HfZr2S4Se2 (space group P-3m1) by TASK → hole mass (harmonic mean over directions) 0.385 m_e, median energy of the optical transitions 5.266 eV
GaAl2P3 (space group Cc), ε_[100] = -1%, uniaxial by DFT (PBEsol) → hole mass (harmonic mean over directions) 0.324 m_e, energy relative to the unstrained cell 0.841 meV/atom, uniaxial stress, positive in tension -1.271 GPa
Nb2O5 (space group P-1), at 8 GPa by AK13 → hole mass (harmonic mean over directions) 1.279 m_e
C10H14O4Pt (space group P-1), -1.6% (001) biaxial strain by HSE06+D3 (remark: doubtful) → hole mass (harmonic mean over directions) 1.954 m_e
calcium ferrite-type CaAl2O4 by EV93 → hole mass (harmonic mean over directions) 1.429 m_e
Sr2HfTiO6 (space group I4/m), [001], [110] shear strain component = +1.5% by DFT (PBEsol) (remark: doubtful) → hole mass (harmonic mean over directions) 1.883 m_e
Ge3Bi2Te6 (space group R-3m) by DFT (LDA) (remark: doubtful) → hole mass (harmonic mean over directions) 0.132 m_e
Bi4S3Te3 (space group Cm), -3% (0001) biaxial strain by r2SCAN+D3(BJ) → hole mass (harmonic mean over directions) 0.467 m_e, energy relative to the unstrained cell 15.70 meV/atom, mean in-plane stress, positive in tension -2.846 GPa